Simulation summary

When In₇P₅As₂ (space group C2, no. 5) (C2 order with 48% unlike pairs) is calculated with PBE, the CBM effective mass is 0.03 m0.

We ran LDA on a two-dimensional structure of ZnPb₂O₃ (on the lattice of ZnSn2O3) and found that its CBM effective mass is 0.47 m0.

We ran r2SCAN+D3(BJ) on Na₃V₆N₁₁ (space group P4bm, no. 100) (+2.4% biaxial strain in the (100) plane) and found that its CBM effective mass is 1.73 m0.

We ran rev-vdW-DF2 on SiSbAsO₇ (space group P6₃, no. 173) (at 5 GPa) and found that its CBM effective mass is 0.46 m0.

We ran r2SCAN on laffittite (AgHgAsS₃) (-3% biaxial strain in the (001) plane) and found that its CBM effective mass is 1.08 m0.

We ran PBE on BaSrTi2O6 (space group I4mm) (-1.2% biaxial strain in the (001) plane) and found that its CBM effective mass is 0.62 m0.

When LaBiGa₂O₆ (space group P4/mmm, no. 123) (at 6 GPa) is calculated with PBE (remark: doubtful), the CBM effective mass is 0.43 m0.

We ran r2SCAN on lisitsynite (KBSi₂O₆) (+3% uniaxial strain along [001], other dimensions held) and found that its CBM effective mass is 0.52 m0.